Calculations on heavily titanium-doped β-Ga$_{2}$O$_{3}$ (C2/m) with dopants occupying 4.17% of the gallium sites (1.6×10²¹ atoms/cm³) (neutral dopants periodically arranged on C$_{s}$ sites with 6-fold oxygen coordination, undoped lattice constants from r2SCAN, SOC omitted) with LAK on r2SCAN geometries (remark: not checked against measurements; dopant states pin the Fermi level, so the carrier count is an estimate) yield a share of the conduction band edge on Ti of 9.5 % and a spin splitting of the conduction band edge (minority minus majority) of 0.028 eV.
With TASK on r2SCAN geometries, we obtain for R3m-phase InGaZnO$_{4}$ doped on the In site at Ti/(Ti + In) = 25 at.% (3.1×10²¹ Ti atoms/cm³) (crystalline, separate Ga and Zn layers, periodic dopants (q = 0), undoped r2SCAN cell, w/o SOC) (remark: not checked against measurements; dopant states pin the Fermi level, so the carrier count is an estimate) a share of the conduction band edge on Ti of 13 % and a spin splitting of the conduction band edge (minority minus majority) of 0.116 eV.